Computed values

crystal  space group  functional  remark  result
Ti7TcO16  C2/c  r2SCAN  -  largest atomic moment 1.62 μB; magnetisation 0.00 T; lead of parallel spins over the best other order -6 meV per magnetic atom
LiY7Ir16O48  Cm  r2SCAN  -  largest atomic moment 0.67 μB; magnetisation 0.00 T; size of the spin polarisation at Fermi level 21 %; lead of parallel spins over the best other order -36.3 meV per magnetic atom
RbCrO2  R-3m  r2SCAN  -  largest atomic moment 2.49 μB; magnetisation 0.00 T; lead of parallel spins over the best other order -1 meV per magnetic atom
CoPdPt2  R-3m  r2SCAN  -  largest atomic moment 2.22 μB; magnetisation 0.62 T; size of the spin polarisation at Fermi level 52 %; lead of parallel spins over the best other order 16 meV per magnetic atom
VRhIr2Pt2  C2/m  r2SCAN  -  largest atomic moment 0.56 μB; magnetisation 0.00 T; size of the spin polarisation at Fermi level 0.00 %; lead of parallel spins over the best other order -6 meV per magnetic atom
Mn3Pd6Pb  P4/mmm  r2SCAN  -  largest atomic moment 4.15 μB; magnetisation 0.01 T; size of the spin polarisation at Fermi level 36 %; lead of parallel spins over the best other order -170 meV per magnetic atom
CaCoC2  Cmcm  r2SCAN  the magnetic order is undecided  largest atomic moment 0.86 μB; magnetisation 0.19 T; size of the spin polarisation at Fermi level 28 %; lead of parallel spins over the best other order 3.3 meV per magnetic atom
Ni5Ge  Cmme  r2SCAN  -  largest atomic moment 0.62 μB; magnetisation 0.00 T; size of the spin polarisation at Fermi level 0.00 %; lead of parallel spins over the best other order -4 meV per magnetic atom
VW4MnZn6Al12  Pm  r²SCAN+rVV10  -  largest atomic moment 2.84 μB; magnetisation 0.00 T; size of the spin polarisation at Fermi level 0.00 %; lead of parallel spins over the best other order -41.3 meV per magnetic atom
Mn3Os4Si  Im-3m  r2SCAN  -  largest atomic moment 3.20 μB; magnetisation 1.00 T; size of the spin polarisation at Fermi level 88 %; lead of parallel spins over the best other order 50 meV per magnetic atom